When the reaction cyclo[C(CH2CH3)CH(O)CHCHCH]* → cyclo[C(CHCH3)CH(O)CHCHCH]* + H* on Rh(100) is calculated with RPBE//rev-vdW-DF2 (remark: not checked against measurements), the energy change of the surface reaction, each species adsorbed on its own is -0.03 eV.
When the reaction O-W(NtBu)2(NMe2)* + NH2 → O-W(NtBu)2(NMeCH2)* + NH3 (hydrogen abstraction by a radical; following O-H* + W(NtBu)2(NMe2)2 → O-W(NtBu)2(NMe2)* + HNMe2; the grafted W is bonded to one O of the surface) on α-cristobalite SiO<sub>2</sub>(101) surface with 4.9 single silanol groups/nm² (1.63 nm² supercell) is calculated with rev-vdW-DF2//r2SCAN+rVV10 (remark: not checked against measurements), the E<sub>rxn</sub> (non-interacting reactants to non-interacting products) is -0.95 eV, the energy of the adsorbed products relative to the separated reactants, prior to desorption is -1.09 eV and the energy cost of releasing the product molecule from the surface into the gas phase is 0.15 eV.